DFT results

formula  symmetry  case  functional  remark  result
Hf₂Se₆Ti  -  2D sheet, uniaxial strain ε_xx = +2%, x ∥ shortest lattice vector  DFT (PBEsol)  doubtful  work function 5.30 eV
N₃Ta₂W  #189  -  PBE+rVV10L  -  density of states within about 0.2 eV of the Fermi level 0.498 states/eV per atom
Al₃S₄  #227  -  DFT (PBEsol)  without LO-TO splitting  highest zone-center phonon 397 cm⁻¹
AlGaIn₂Sb₄  #156  -  DFT (PBE)  -  volume 33.2 Å³ per atom
Cl₆Mg₂Zn  #12  (100)-plane biaxial strain: -1%  SevenNet-0+D3(BJ) (machine-learned potential)  -  volume 21.8 Å³ per atom
Al₂CuNi₂Pt  #115  -  PW91  -  density of states within about 0.2 eV of the Fermi level 0.611 states/eV per atom
zinc-blende GeC  F-43m  -  GFN1-xTB (tight binding)  -  electron effective mass 0.36 electron masses
cubic O₃PbTi  #221  starting from the Pm-3m structure  GW (G0W0@PBE)  -  computed band gap 2.83 eV
AlAs₄B₃  #44  -  r²SCAN+D3(BJ)  -  volume 20.6 Å³ per atom
In₂O₂Te  #139  -  PBE+D3(BJ)  -  computed band gap 0.00 eV
AlCoGeRu  #99  -  DFT (PBE)  -  volume 12.9 Å³ per atom
K5NaSe3  P-62m  at 3 GPa  DFT (PBE)  -  volume 31.2 Å³ per atom